Computed values

[DFT (PBEsol)] NiSi₂ in Fm3̄m, randomly distributed C interstitials, N_defects/N_sites = 5.8/100 (remark: many defects may have changed form on relaxing; not fully relaxed): shortest distance from C to the nearest C = 2.62 Å, shortest distance from C to the nearest Ni = 1.89 Å, shortest distance from C to the nearest Si = 1.79 Å, shortest distance from Ni to the nearest Ni = 2.47 Å, shortest distance from Ni to the nearest Si = 2.18 Å, shortest distance from Si to the nearest Si = 2.36 Å
[DFT (PBEsol)] a-Ru₆₅C₃₅, melt-quench model (remark: some light atoms bonded to each other; not fully relaxed; a learned potential made the glass): shortest distance from C to the nearest C = 1.40 Å, shortest distance from C to the nearest Ru = 1.90 Å, shortest distance from Ru to the nearest Ru = 2.35 Å
[DFT (PBEsol)] Ir in Fm-3m, randomly placed interstitial C atoms, 5.8 per 100 lattice sites: shortest distance from C to the nearest C = 2.81 Å, shortest distance from C to the nearest Ir = 1.97 Å, shortest distance from Ir to the nearest Ir = 2.59 Å
[DFT (PBEsol)] WC in P6̄m2, randomly distributed C vacancies, defect-to-lattice-site ratio 5.9:100, corresponding to 12% of the carbon positions: shortest distance from C to the nearest C = 2.80 Å, shortest distance from C to the nearest W = 2.13 Å, shortest distance from W to the nearest W = 2.64 Å
[DFT (PBEsol)] NiAl in Pm-3m, randomly placed interstitial C atoms, 2.8 per 100 lattice sites, begun on the site that a learned potential chose (remark: the interstitials may not be on their most stable site; many interstitials left their starting site): shortest distance from C to the nearest C = 3.39 Å, shortest distance from C to the nearest Al = 2.01 Å, shortest distance from C to the nearest Ni = 1.80 Å, shortest distance from Al to the nearest Al = 2.76 Å, shortest distance from Al to the nearest Ni = 2.31 Å, shortest distance from Ni to the nearest Ni = 2.50 Å
[DFT (PBEsol)] TiN in Fm-3m, randomly placed C atoms on N sites, 5.8 per 100 lattice sites, or 12% of the N sites: shortest distance from C to the nearest C = 2.98 Å, shortest distance from C to the nearest N = 2.96 Å, shortest distance from C to the nearest Ti = 2.09 Å, shortest distance from N to the nearest N = 2.96 Å, shortest distance from N to the nearest Ti = 2.09 Å, shortest distance from Ti to the nearest Ti = 2.94 Å
[DFT (PBEsol)] Al₃Sc in Pm3̄m, randomly distributed C interstitials, N_defects/N_sites = 12.0/100: shortest distance from C to the nearest C = 2.94 Å, shortest distance from C to the nearest Sc = 2.13 Å, shortest distance from C to the nearest Al = 1.99 Å, shortest distance from Sc to the nearest Sc = 3.75 Å, shortest distance from Sc to the nearest Al = 2.77 Å, shortest distance from Al to the nearest Al = 2.78 Å
[DFT (PBEsol)] TiC in Fm3̄m, randomly distributed C vacancies, defect-to-lattice-site ratio 5.8:100, corresponding to 12% of the carbon positions: shortest distance from C to the nearest C = 2.96 Å, shortest distance from C to the nearest Ti = 2.01 Å, shortest distance from Ti to the nearest Ti = 2.87 Å
[DFT (PBEsol)] a-Rh₈₀C₂₀, melt-quench model (remark: some light atoms bonded to each other; not fully relaxed; a learned potential made the glass): shortest distance from C to the nearest C = 1.41 Å, shortest distance from C to the nearest Rh = 1.88 Å, shortest distance from Rh to the nearest Rh = 2.36 Å